At the harmonic transition-state theory on RPBE//rev-vdW-DF2 level, the reaction SiHCl* → SiCl* + H* on Mo(111) (remark: only an estimate, as no saddle converged; a reactant or product has no intact minimum) shows a 300 °C reverse rate constant per site at unit coverages, log10(k/s⁻¹) of 3.2. At the harmonic transition-state theory on RPBE//rev-vdW-DF2 level, MoO2Br2* + SiH3* → MoO2Br* + SiH3Br* on tetragonal MoSi2(112) (Si termination) (remark: the surface itself rearranges) shows a 300 °C reverse rate constant per site at unit coverages, log10(k/s⁻¹) of 1.4. According to harmonic transition-state theory on rev-vdW-DF2, the reaction O3* → O2* + O* on Ru(0001) precovered with 9.8 O per nm² (1.02 nm² cell) (remark: this method missed its lab check on clean surfaces' barriers; no saddle was found on the path) has a 300 °C reverse rate constant per site at unit coverages, log10(k/s⁻¹) of -5.1 and a log10 of the probability of reaction per impinging gas molecule at 300 °C, provided the layer does not block it of 0.0. According to harmonic transition-state theory on r²SCAN+rVV10//rev-vdW-DF2, the elementary step Zn(C2H5)Cl* + * → ZnCl* + C2H5* on Rh(111) (remark: the same calculation in rev-vdW-DF2 missed its lab check on barriers; only an estimate, as no saddle converged; the slab's lower magnetic state isn't used; a reactant or product has no intact minimum) has a 300 °C reverse rate constant per site at unit coverages, log10(k/s⁻¹) of 8.0.